DFT results

Compound & Case & Method & Remark & log10 of the rate constant (s⁻¹) for reaction from the adsorbed state at 400 °C \\
\hline
(101) face of α-cristobalite (SiO$_{2}$) bearing 4.9 single silanols (≡Si–OH) per square nanometre & reaction O-AlCl2* + H2O2 → O-AlCl(OOH)* + HCl (co-reactant's ligand exchange; following O-H* + AlCl3 → O-AlCl2* + HCl; the grafted Al is bonded to one O and one OH of the surface), 1.63 nm² cell & transition-state theory on RPBE//r²SCAN+rVV10 & r2SCAN+rVV10 missed its lab check on barriers; a higher saddle may lie on the way & 2.9 \\